{"compound": "α-cristobalite SiO2(101) with 4.9 single silanols per nm²", "system": "band of the C-C stretch of CH3 bonded to C (mixed with the rock of CH3 bonded to C; antisymmetric N-C stretch of CH2 bonded to C and N; the 3rd highest in wavenumber of 3 such; one mode per cell) at the reacting site after the step O-H* + SiMe3(NEt2) → O-SiMe2(NEt2)* + CH4, 1.6 nm² cell", "method": "rev-vdW-DF2", "remark": "the product may have lower forms", "⟨d⟩ of the stretching bonds [Å]": 1.527}